DFT results

Al4B4N4AsP3 (space group #187)
functional: MACE-MPA-0+D3(BJ) (machine-learned potential)
remark: doubtful: it relaxed to a cell whose proportions differ from the given one's by over 8%
elastic stiffness constant C44: 16.95 GPa
highest phonon frequency at q = 0 for the cell used in the calculation: 823.0 1/cm
enthalpy of mixing ΔH_mix from the P-6m2 end members AlBNAs and AlBNP: -0.779 meV/atom

ordered InAs0.5Sb0.5(11-20) surface (space group #156), thickness t = 8.9 Å
functional: r2SCAN meta-GGA
remark: doubtful: it includes the strain energy of another functional's geometry
surface energy σ: 0.4 J/m2

ordered Na0.5K0.5Cl (space group #123), Te_Cl (next to 2 K and 4 Na), 1 of 16 replaced
functional: HSE06@PBE
calculated maximum gap around the Fermi energy: 2.842 eV
calculated energy of the lowest unoccupied state relative to the highest occupied state: 1.414 eV
total spin magnetic moment of the cell: 1 μ_B
maximum spin magnetic moment on a single atom: 0.360 μ_B

AlInP2 (space group P-4m2)
functional: WC
modulus of rigidity (Hill average): 37.76 GPa
VRH Young's modulus: 97.00 GPa
enthalpy of mixing ΔH_mix from the F-43m end members AlP and InP: 11.24 meV/atom
Poisson's ratio (Voigt–Reuss–Hill average): 0.285
longitudinal acoustic velocity (polycrystalline average): 5.856 km s⁻¹
transverse acoustic velocity vT in polycrystalline form: 3.213 km s⁻¹